Computed values

We ran r2SCAN+rVV10 on the etch step Br2(g) → Br (on 1 S) + Br (on 2 Zn) (Br2 breaking its Br-Br bond) on zinc blende ZnS(110), unpassivated (1.22 nm² cell) and found that its Br-Br interatomic distance at the saddle point, a bond the reaction breaks is 3.85 Å and its ω_imag at the TS, lower bound on its absolute value is 46 1/cm.